DFT results

crystal & space group & system & functional & remark & result & experiment \\
\hline
rock-salt CaO & Fm-3m & +1.6% biaxial strain in the (111) plane, other dimensions held & DFT (LDA) & - & energy relative to the unstrained structure 6.106 meV per atom; average in-plane stress (tensile positive) 4.649 GPa & - \\
ordered BaAgBiSe₂.₅S₀.₅ & Pm, monoclinic & - & SCAN+rVV10 & - & average electron effective mass 0.33 m_e & - \\
Mg₂NiO₃ & Immm, orthorhombic & - & DFT (LDA) & - & net magnetization 0.00 μB/atom & - \\
Ca₂Pt₃Si & R3̄m, rhombohedral & - & vdW-DF2 & - & ΔE_f -1.05 eV per atom & - \\
CsAgHfF6 & P312 & - & DFT-HSE06 & - & cell volume per atom 22.7 A^3/atom & - \\
RbAgTe & P-6m2 & - & PET-MAD-S 1.6 (machine-learned potential) & - & cell volume per atom 34.9 A^3/atom & - \\
GaAl₂P₃ & Imm2, orthorhombic & - & DFT-r2SCAN & without LO-TO splitting & highest phonon wavenumber at q = 0 (without LO–TO splitting) 447 1/cm & - \\
Mg5OSe4 & I-4m2 & - & DFT-PBEsol & - & lowest zone-center optical phonon frequency (negative if imaginary) 43.49 1/cm; average electronic part of the relative permittivity 4.861; directionally averaged long-wavelength refractive index 2.205; extraordinary minus ordinary refractive index 0.073 & - \\
Ba₃Zr₂PbO₉ & P3̄m1, trigonal & - & DFT-PBEsol & - & Voigt–Reuss–Hill shear modulus 84.26 GPa; E_VRH 212.7 GPa; elastic constant C11 258.1 GPa; elastic constant C12 90.61 GPa; elastic constant C13 98.17 GPa & - \\
In₂Ga₄PAs₅ & Pmm2, orthorhombic & -2.4% uniaxial strain along [001] & DFT-HSE06 & - & lowest zone-center optical phonon frequency (negative if imaginary) 53.27 1/cm & - \\
MoNi₂Al & P4/mmm, tetragonal & - & MACE-MPA-0 (machine-learned potential) & - & cell volume per atom 12.5 A^3/atom & - \\
wurtzite CdS & P63mc & +3% uniaxial strain along [0001] & DD-r2SCANH & - & calculated minimum direct band gap 2.426 eV & unstrained CdS (P63mc): band gap = 2.4 eV (295 K) \\
Cr₂IrAu₅ & I4/mmm, tetragonal & - & DFT-HSE06 & - & calculated bandgap energy 0.00 eV & - \\
V₃Mo₂Pd & P4/mmm, tetragonal & - & DFT-PBEsol & - & ρ_0λ within the basal plane 10.44 10⁻¹⁶ Ω m²; ρ × λ parallel to the c axis 11.87 10⁻¹⁶ Ω m²; Poisson's ratio (Hill) 0.362; isotropic aggregate V_P 5.978 km/s; polycrystalline shear wave velocity 2.779 km/s; Debye temperature derived from elastic moduli 386.1 K & - \\
NbRu₂In & I4/mmm, tetragonal & - & PBEsol+DMFT & - & maximum PM-phase persistent d-shell moment 0.000 μ_B; largest unscreened (instantaneous) d-shell local moment 1.651 μ_B & - \\
Ta2TiNi6Al3 & Immm & - & DFT-r2SCAN & - & average distance between Ta and its 8 nearest neighbours 2.559 Å & - \\
potassium niobate & R3̄, rhombohedral & - & DFT-PBEsol & - & calculated bandgap energy 3.97 eV & - \\
Sr₂AuCu & R3m, rhombohedral & - & MACE-MPA-0 (machine-learned potential) & - & ΔE_f -0.41 eV per atom & - \\
L21 MnNi₂Ga & - & - & N12 & without LO-TO splitting & highest phonon wavenumber at q = 0 (without LO–TO splitting) 244 1/cm & - \\
NiCuIn₄ & P4/mmm, tetragonal & at 6 GPa & DFT (LDA) & without LO-TO splitting & highest phonon wavenumber at q = 0 (without LO–TO splitting) 234 1/cm & - \\
TaTi2Mo3 & P4/mmm & - & TPSS & - & mean density of states in a window of roughly ±0.2 eV centred on E_F 1.530 states/eV per atom & - \\
ZnSnAsSb & R3m, rhombohedral & - & DFT-PBEsol & - & mean density of states in a window of roughly ±0.2 eV centred on E_F 0.054 states/eV per atom; Voigt–Reuss–Hill shear modulus 24.37 GPa; E_VRH 62.78 GPa; elastic constant C11 93.59 GPa; elastic constant C12 34.74 GPa; elastic constant C13 24.16 GPa & - \\
Ba₂GaTaO₆ & Fm3̄m, cubic & - & MS1 & doubtful & average electron effective mass 1.29 m_e & - \\
PbSi4C & Imm2 & -2.4% uniaxial strain along [010] & DFT-r2SCAN & - & lowest zone-center optical phonon frequency (negative if imaginary) 72.93 1/cm & - \\
ordered In₀.₂₅Al₀.₇₅P & P3m1, trigonal & +6.75% shear strain between [0001] and [1-100] & TASK & - & calculated bandgap energy 2.27 eV & - \\
FePtNi₁₀ & C2/m, monoclinic & -2.4% uniaxial strain along [010] & DFT-r2SCAN & - & lowest zone-center optical phonon frequency (negative if imaginary) 105.3 1/cm & - \\
B2 cobalt aluminide & - & - & DFT-HSE06 & - & cell volume per atom 11.1 A^3/atom & - \\
LaAlSb₂S₆ & R3m, rhombohedral & - & SCAN & doubtful: it includes the strain energy of another functional's geometry & ΔE_f -0.89 eV per atom & - \\
ordered Mg₀.₇₅Zn₀.₂₅Se & P4/mmm, tetragonal & - & LAK & doubtful & hole conductivity effective mass (directional harmonic mean) 0.514 m_e & - \\
Cd₂Mg₅Se₇ & R3m, rhombohedral & - & mTASK & - & average electron effective mass 0.27 m_e & - \\
CuScSn & P63mc & on the lattice of CuTiSn & DFT-HSE06 & - & lowest zone-center optical phonon frequency (negative if imaginary) 111.3 1/cm & - \\
Ag₂HgGeS₂Te₂ & Fmm2, orthorhombic & - & PET-OMat-S (machine-learned potential) & without LO-TO splitting & highest phonon wavenumber at q = 0 (without LO–TO splitting) 317 1/cm & - \\